Calculated properties

r2SCAN predicts that ZnV2Te2O10 in P-1 (remark: without LO-TO splitting) has a highest-frequency Γ mode without LO–TO splitting of 904 cm-1.

r2SCAN gives Sr3O2(AsO4) in Cmc2_1 (remark: without LO-TO splitting) a highest-frequency Γ mode without LO–TO splitting of 814 cm-1.